Calculated properties

According to ωB97M-V//r2SCAN+rVV10, SrO-terminated tetragonal SrTiO$_3$(001), hydroxylated with 3.3 two-Sr-bridging OH and 3.3 lattice OH per nm², with CO adsorbed (adsorbed as the whole molecule, 0.83 per square nanometre) (remark: not checked against measurements; the real surface's reconstruction is left out; the surface is metastable, as it has a lower form; a bond of the surface opens) has an adsorption energy (negative if bound) of -0.06 eV.